DFT results

Compound  Symmetry  Case  Theory  Remark  Result
aqueous conversion of [Sn(C2H6O7P2)(OH)(H2O)]⁻ (distorted seesaw, singlet, ligand bound by 2 phosphoryl O, protonated at alcohol O and phosphoryl O ×2) to [Sn(C2H5O7P2)(H2O)2]⁻ (seesaw, singlet, ligand bound by 2 phosphoryl O, protonated at alcohol O and phosphoryl O)  -  balanced by liquid water; ligand, in any protonation state: 1-hydroxyethane-1,1-diphosphonate  LC-ωPBE-D3(BJ)/SMD//B3LYP-D4 with no outer waters  not checked against measurements  standard Gibbs energy difference (products − reactants) at 25 °C 4.2 kJ/mol
the reaction SiH3N(CH3)2* → N(CH3)2* + SiH3* on Si-terminated NiSi2(111) precovered with 5.2 CH2CHCH2 per nm²  -  1.15 nm² cell  r2SCAN+rVV10//rev-vdW-DF2  the same calculation in rev-vdW-DF2 missed its lab check on clean surfaces' barriers; the layer has a lower arrangement that the search missed; the barrier may be too high, as the path starts above the reactants' lowest state; the surface itself rearranges; the search may have missed a lower arrangement of the layer; the path may rise further; only an estimate, as no saddle converged  TS energy vs. gas-phase reactant 2.02 eV
antipolar orthorhombic (Pbca) Hf0.5Zr0.5O2 doped with 6.25 cat.% Ca, charge-compensated by oxygen vacancies on 3.12% of the O sites  -  coherent with the (111) plane of the polar phase at -2% biaxial strain, in its own most stable orientation, one SQS supercell (Hf15Zr15Ca2O62)  HSE06 on r2SCAN+rVV10 geometries  not checked against measurements  energy of the highest filled state with respect to the polar Pca2_1 film's, with the anions as the alignment reference -0.10 eV; CBM relative to the polar Pca21 film's CBM, anion-aligned 0.27 eV
short-circuited HfN(110)/wurtzite AlN(0001)/HfN(110) capacitor  -  8-cation-layer film, NaCl-type HfN coherently strained to it, single domain, atomically abrupt interfaces, polarization pointing from layer 1 to the last layer  r2SCAN+rVV10  not checked against measurements  out-of-plane polar offset Δz(cation–anion) at cation plane 7 0.56 Å; out-of-plane polar offset Δz(cation–anion) at cation plane 8 0.59 Å
Al2Sc  Fd-3m  free-standing 2.84 nm thick (111) film, 25 atomic layers, both faces Al-terminated and cut 1.64 Å above the next Sc layer  RPBE on rescaled r2SCAN geometries  -  Fermi-level DOS per atom 0.569 states/(eV atom)
ring fragment cyclo[C(CH2CH3)CH2CH2CH2CH] adsorbed on the Al-terminated Ni2Al3(10-11) facet  -  -  r2SCAN+rVV10//rev-vdW-DF2  the same calculation in rev-vdW-DF2 missed its lab check  E_ads (negative if bound) -1.60 eV; E_form using CH4 gas and H2 gas as references 5.05 eV
2H-AlN  -  Ca_Al-Si_Al, charge +1, spin 1/2, about C1 symmetry, nucleus: Al with 4 N at 1.86 to 1.90 Å, 1.9 Å from the atom with the most spin, the higher in isotropic coupling's size of 2 such  r2SCAN on HSE06 geometries  the isotropic part lacks core polarization  ²⁷Al isotropic hyperfine coupling constant -26.7 MHz; ²⁷Al anisotropic hyperfine constant b (A∥ = a + 2b) 0.56 MHz
dangling bond of C3≡Si• type near the SiO2/4H-SiC(1-100) interface  -  0.2 Å into the 4H-SiC from interface 1, total charge 0, reaction: Si• + HF → Si-F + H  RPBE  one path at one site in one model; the released atom ends up bonded, not free; a higher saddle may be missing; not checked against measurements  forward activation energy 0.90 eV